compound & space group & case & method & remark & result \\
\hline
In3S4 & P-1 & neutral B interstitial, 35-atom cell & optB88-vdW & - & density of states within about 0.4 eV of the Fermi level 0.157 states/eV per atom \\
Hf2 O1 & No. 58 & - & DFT (r2SCAN) & - & elastic Debye temperature 396.1 K \\
ScHfIr2 & - & (100) film, about 9 Å thick ({110} on the underlying cubic axes), with Pt for the outermost Ir & hybrid DFT (HSE06) & - & work function 4.1 eV \\
PbBi3Fe3TiO12 & P1 & - & DFT (LDA) & not the ground state; doubtful: the moment doesn't fit the electron count, so bands are partly filled on this k-mesh & largest spin moment on one atom 3.762 μB \\